1. gallium orthotantalate (GaTaO4) [C2, monoclinic]: MACE-MPA-0 (machine-learned potential) lowest optical phonon frequency at Γ (imaginary shown as negative) 40.54 cm⁻¹